First-principles data

Crystal  Symmetry  System  Method  Result
Cr1 Ge1 Mn2 S6  #146  neutral interstitial Li atom ($\mathrm{Li_{i}}$), 30-atom cell  PBEsol+DMFT  largest lasting moment of a d shell in the paramagnet 4.087 μB; largest instantaneous moment of a d shell 4.186 μB
B2 MnPd  Pm-3m  Nb substituting for Pd, 1 in 16  PBEsol+DMFT  largest lasting moment of a d shell in the paramagnet 3.979 μB; largest instantaneous moment of a d shell 4.057 μB
Al1 Nb2 Ta1  #123  -  PBEsol+DMFT  largest lasting moment of a d shell in the paramagnet 0.104 μB; largest instantaneous moment of a d shell 1.749 μB; mass enhancement of the quasiparticles 1.085
Co2 Fe3 Si3  #65  -  PBEsol+DMFT  largest lasting moment of a d shell in the paramagnet 2.337 μB; largest instantaneous moment of a d shell 2.586 μB
Mn2 S6 Ta1  #12  freestanding sheet, 2 layers  PBEsol+DMFT  largest lasting moment of a d shell in the paramagnet 2.697 μB; largest instantaneous moment of a d shell 3.019 μB
A15 Cr$_3$Rh  #223  substitutional vanadium on the Cr site, 1 in 24  PBEsol+DMFT  largest lasting moment of a d shell in the paramagnet 0.555 μB; largest instantaneous moment of a d shell 2.108 μB
RuAgBi2O6  R3  neutral H interstitial, 30-atom cell  PBEsol+DMFT  largest lasting moment of a d shell in the paramagnet 2.360 μB; largest instantaneous moment of a d shell 2.668 μB
Ag2 Co1 Cu1  #160  -  PBEsol+DMFT  largest lasting moment of a d shell in the paramagnet 1.575 μB; largest instantaneous moment of a d shell 1.854 μB; mass enhancement of the quasiparticles 5.996
N4 Nb1 Ti1 Zr2  #99  substitutional Cl on the N site ($\mathrm{Cl_{N}}$) (next to 4 Nb, 1 Ti and 1 Zr), 1 in 16  PBEsol+DMFT  largest lasting moment of a d shell in the paramagnet 0.126 μB; largest instantaneous moment of a d shell 1.614 μB
K1 Nb2 O6 Sr1  #65  substitutional B on the O site ($\mathrm{B_{O}}$) (site 2 of 2), 1 in 18  PBEsol+DMFT  largest lasting moment of a d shell in the paramagnet 0.131 μB; largest instantaneous moment of a d shell 1.506 μB
CdI2-type cobalt(II) bromide  -  -  PBEsol+DMFT  largest lasting moment of a d shell in the paramagnet 2.887 μB; largest instantaneous moment of a d shell 2.908 μB
ScMn2Al5  I4/mmm  (100) surface, 5.9 Å film  PBEsol+DMFT  largest lasting moment of a d shell in the paramagnet 3.467 μB; largest instantaneous moment of a d shell 3.614 μB